DFT results

[r2SCAN] B6Ba3Rh8 (Fmmm): 5p-projected electron count per Ba site in the occupied bands = 5.9, occupied Ba 5p band center relative to the Fermi level = -13.24 eV, 4d-projected electron count per Rh site in the occupied bands = 8.3, occupied Rh 4d band center relative to the Fermi level = -3.01 eV, 2p-projected electron count per B site in the occupied bands = 2.4, occupied B 2p band center relative to the Fermi level = -3.82 eV